When a single Ru adatom on monolayer h-BN under 3% of biaxial tension is calculated with r²SCAN+rVV10 (remark: this method missed its lab check on barriers), the lowest hopping diffusion barrier is 0.421 eV.
We ran DFT-PBEsol on an individual Mn adatom on Mo(110) at +1.5% (tensile) in-plane biaxial strain (remark: not checked against measurements) and found that its lowest hopping diffusion barrier is 0.310 eV.
When a single Ni adatom on Cu(100) under 3% of biaxial tension is calculated with RPBE (remark: not checked against measurements), the lowest hopping diffusion barrier is 0.799 eV and the exchange-mechanism migration barrier of the adatom at the surface is 0.386 eV.
When an isolated Pd adatom on single-layer MoTe2 is calculated with rev-vdW-DF2 (remark: the same calculation in r2SCAN+rVV10 missed its lab check on barriers), the lowest hopping diffusion barrier is 0.423 eV.
We ran RPBE on a single Ti adatom on Co(0001) under 3% of biaxial tension (remark: not checked against measurements) and found that its lowest hopping diffusion barrier is 0.203 eV.
We ran r²SCAN+rVV10 on a single Sn adatom on Ir(111) (remark: this method missed its lab check on barriers) and found that its lowest hopping diffusion barrier is 0.137 eV.
We ran DFT-PBEsol on one adsorbed Zn atom on the bare (10-10) surface of AlN (remark: the same calculation in r2SCAN+rVV10 missed its lab check on barriers) and found that its lowest hopping diffusion barrier is 0.375 eV and its hopping barrier in the direction with the second-lowest diffusion barrier is 0.785 eV.
When an isolated Cu adatom on Al(111) with 25% W in the top layer is calculated with DFT-PBEsol (remark: not checked against measurements; the adatom is metastable, as it's lower once it enters or rearranges the surface; the added element's arrangement is assumed), the lowest hopping diffusion barrier is 0.388 eV.